Simulation summary

| Formula | Space group | Case | Method | Result | measured |
|---|---|---|---|---|---|
| RuRh4 | C2/m | neutral Rh vacancy, 30-atom cell, Rh-rich | r2SCAN+rVV10 | energy of formation 2.15 eV | - |
| LiInI4O12 | P-1 | sheet, 1-layer slab | r2SCAN+D3(BJ) | cleavage energy Ecl 0.58 J/m² | - |
| Ti3Bi(101) slab | I4/mcm | thickness t = 11.8 Å | HSE06 | calculated band gap 0.00 eV | bulk Ti3Bi (phase not stated): band gap 0 eV (a metal, no gap) |
| SnTeS4 | P2/m | sheet, 4L | r2SCAN+D3(BJ)-ATM | cleavage energy Ecl 0.24 J/m² | - |
| InGa4BAs6 | Pm | - | PBEsol | average volume per atom 21.9 Å³/atom | - |
| SrLaAuGe | F-43m | Sb substituting for Ge, 1 in 8 | PBEsol | N(E) within ~0.4 eV of EF 0.509 states/eV per atom | - |
| Ta5W2CN6 | P3m1 | O_N defect (site 3 of 6), 16.7% O doping | r²SCAN | N(E) within ~0.4 eV of EF 0.298 states/eV per atom | - |
| ramsdellite-type titania | - | Gd_Ti defect, substitution level 1/8 | r²SCAN | substitution energy E_sub 2.73 eV | - |